{"compound": "zero-bias junction of FE Hf₀.₅Zr₀.₅O₂(001) (Pca2_1) with Ti-terminated TiN(111) on both sides", "system": "8 cation planes thick, ordered alloy, rock-salt TiN strained to fit the film, abrupt single-domain model, polarization counted from cubic fluorite, with Nb in place of all the outermost cations and 1/2 O added for each outermost cation at its top interface, polarized away from the top interface", "method": "RPBE on r²SCAN+rVV10 geometries", "remark": "not checked against measurements; the film became distorted at an interface; the reference film became distorted at an interface", "shift of the top interface's electron barrier from the stoichiometric interface's [eV]": 0.66}